Computed values

[r2SCAN+U] BaTaV2O8 (space group P1): m_e* (DOS) = 1.3 m_e, conduction-band effective DOS at 300 K = 3.9e+19 cm⁻³, ΔE to next CB (same spin) = 0.22 eV, hole effective mass = 8.4 m_e, m*_DOS,h = 10 m_e, effective DOS N_v (T = 300 K) = 7.9e+20 cm⁻³
[r2SCAN+rVV10] RbAu2SbSe4 (space group I222): m_e* (DOS) = 0.74 m_e, conduction-band effective DOS at 300 K = 1.6e+19 cm⁻³, CB1–CB2 separation = 1.17 eV, hole effective mass = 0.62 m_e, m*_DOS,h = 0.78 m_e, effective DOS N_v (T = 300 K) = 1.7e+19 cm⁻³